{"compound": "wurtzite aluminum nitride", "system": "Ca-vacancy pair (Ca_Al–V_N), charge 0, atom: Ca with 4 N at 2.20 to 2.89 Å, part of the defect", "method": "HSE06 ΔSCF on r2SCAN geometries", "remark": "such values missed their lab check, which had only other elements", "Ca 2p core-level shift with respect to Ca_Al in the -1 charge state [eV]": 1.03}
{"compound": "monoclinic hafnia", "system": "Ca-S pair (Ca_Hf–S_O), charge -2, on the O site with 3 Hf at 2.04 to 2.14 Å, atom: Ca with 6 O at 2.20 to 2.43 Å and 1 S at 2.70 Å, part of the defect", "method": "HSE06 ΔSCF on r2SCAN geometries", "remark": "such values missed their lab check, which had only other elements", "Ca 2p core-level shift with respect to Ca_Hf in the -2 charge state [eV]": 0.15}